We ran r²SCAN+rVV10 with HSE06 band edges on the LaTaO<sub>4</sub> (001)/BaMg<sub>2</sub>Sb<sub>2</sub> (10-11) heterojunction and found that its valence band offset ΔE<sub>v</sub> (positive if lower in BaMg<sub>2</sub>Sb<sub>2</sub>) is -4.21 eV and its conduction band offset ΔE<sub>c</sub> (positive if lower in BaMg<sub>2</sub>Sb<sub>2</sub>) is -0.37 eV. We ran r²SCAN+rVV10 with HSE06 band edges on R-3m BaSiF6(10-10) on Pm-3m RbHgF3(100) and found that its valence band offset ΔE<sub>v</sub> (positive if lower in RbHgF<sub>3</sub>) is -3.04 eV and its conduction band offset ΔE<sub>c</sub> (positive if lower in RbHgF<sub>3</sub>) is 5.05 eV.